First-principles data

Task: estimate the rSCAN result for Al2HfN5Zr2 [R-3m] (keeping the HfZr2V2N5 lattice).
Answer: DOS within ~0.2 eV of EF 0.231 states/eV per atom

Q: What does optB88-vdW give for Zr2NbN3 [P-3m1]?
A: The theoretical bandgap is 0.0 eV.

Q: What does DFT (PBE) give for Ga3AlP4 [Pmm2]?
A: The theoretical minimum vertical band gap is 1.635 eV.

Q: What does Stillinger-Weber (force field) give for ordered HgS0.75Te0.25 [P-4m2] (atomic ordering with P-4m2 symmetry)?
A: The volume is 27 Å³ per atom.